Within B3LYP-D4/C-PCM with no outer waters, [Fe(C$_4$H$_4$O$_6$)(H$_2$O)$_3$] dissolved in water (octahedral, quintet, ligand bound by 1 alcohol OH and 2 carboxyl O, protonated at alcohol O and coordinated alcohol O; ligand, in any protonation state: L-tartrate) is found to have a maximum harmonic frequency ω$_{max}$ of 3832 cm⁻¹. aqueous [Co(C3H3NS)(H2O)5]²⁺ (octahedral, quartet, ligand bound by 1 ring N; ligand, in any protonation state: thiazole) was studied in B3LYP-D4/C-PCM with no outer waters, where its maximum harmonic frequency ω$_{max}$ equals 3829 cm⁻¹. [Ni(HO$_2$)(OH)(H$_2$O)$_4$] dissolved in water (octahedral, triplet, ligand bound by 1 O, protonated at O; ligand, in any protonation state: peroxide) was studied in B3LYP-D4/C-PCM with no outer waters, where its maximum harmonic frequency ω$_{max}$ equals 3829 cm⁻¹. the aqueous [In(CH$_5$N)(H$_2$O)$_5$]³⁺ ion (octahedral, singlet, ligand bound by 1 amine N; ligand, in any protonation state: methylamine) was studied in B3LYP-D4/C-PCM with no outer waters, where its maximum harmonic frequency ω$_{max}$ equals 3794 cm⁻¹. [NbO(OH)(H2O)4]²⁺ dissolved in water (six-coordinate, distorted octahedral, singlet spin state) was studied in B3LYP-D4/C-PCM with no outer waters, where its maximum harmonic frequency ω$_{max}$ equals 3836 cm⁻¹. Within B3LYP-D4/C-PCM with no outer waters, the aqueous [Hf(H$_3$SiO$_4$)(OH)(H$_2$O)$_5$]²⁺ ion (distorted pentagonal bipyramidal, singlet, ligand bound by 1 O, protonated at O ×3; ligand, in any protonation state: silicate) is found to have a maximum harmonic frequency ω$_{max}$ of 3826 cm⁻¹. aqueous [WO2(C6H6O7)(OH)]⁻ (distorted octahedral, singlet, ligand bound by 1 alcohol O and 2 carboxyl O, protonated at carboxyl O ×2; ligand, in any protonation state: citrate) was studied in B3LYP-D4/C-PCM with no outer waters, where its maximum harmonic frequency ω$_{max}$ equals 3789 cm⁻¹. aqueous-phase [Cu(C$_3$H$_4$N$_2$)$_2$]+ (linear, singlet, ligand bound by 2 ring N, protonated at ring N ×2; ligand, in any protonation state: pyrazole) was studied in B3LYP-D4/C-PCM with no outer waters, where its maximum harmonic frequency ω$_{max}$ equals 3600 cm⁻¹. [AuI(H$_2$O)] dissolved in water (singlet with a linear ligand arrangement) was studied in B3LYP-D4/C-PCM with no outer waters, where its maximum harmonic frequency ω$_{max}$ equals 3790 cm⁻¹. Within B3LYP-D4/C-PCM with no outer waters, the aqueous [Ga(C$_6$H$_5$O$_3$)(H$_2$O)$_4$]²⁺ ion (octahedral, singlet, ligand bound by 1 carbonyl O and 1 phenolic O; ligand, in any protonation state: maltolate) is found to have a maximum harmonic frequency ω$_{max}$ of 3794 cm⁻¹. the aqueous species MoO$_3$Cl$_2$(H$_2$O)²⁻ (dist. oct., spin mult. 1) was studied in B3LYP-D4/C-PCM with no outer waters, where its maximum harmonic frequency ω$_{max}$ equals 3757 cm⁻¹. [Ta(C$_4$H$_5$NO$_4$)(OH)$_3$] dissolved in water (distorted octahedral, singlet, ligand bound by 1 amine N and 2 carboxyl O; ligand, in any protonation state: iminodiacetate) was studied in B3LYP-D4/C-PCM with no outer waters, where its maximum harmonic frequency ω$_{max}$ equals 3828 cm⁻¹.